Calculated properties

MACE-MPA-0+D3(BJ) (machine-learned potential) gives CdSnO2 (Imma) an atomic volume of 17.1 Å³/atom.

DFT (PBE) gives BaSrCoNiO5 (Pmmm) (at 4 GPa) an atomic volume of 12.7 Å³/atom.

DFT (PBE) gives ordered ZnSe0.8Te0.2 (I-4m2, No. 119) (-1% biaxial strain in the (100) plane) an atomic volume of 24.4 Å³/atom.

DFT (PBEsol) gives ordered Sc0.8Al0.2N (R-3m, No. 166) an atomic volume of 10.6 Å³/atom.

DFT (LDA) predicts that Ta2VN3 (P-6m2, No. 187) has an atomic volume of 9.8 Å³/atom.

DFT (PBEsol) gives InGa2Al3N6 (Cm, No. 8) an atomic volume of 11.5 Å³/atom.

vdW-DF2 gives Sn4AsF4Cl (Cm, No. 8) (+1% biaxial strain in the (010) plane) an atomic volume of 25.5 Å³/atom.

r2SCAN+D3(BJ)-ATM gives GaAl3As4 (Amm2) an atomic volume of 22.6 Å³/atom.